DFT results

orthorhombic Zn2HgTe3 (010) [Imm2, no. 44], film thickness 13.2 Å; HISS+SOC; computed lowest direct band-gap energy E_dir: 1.873 eV
BiSb2GaTe6 [Cm], sheet, 2 layers; rVV10; computed lowest direct band-gap energy E_dir: 0.463 eV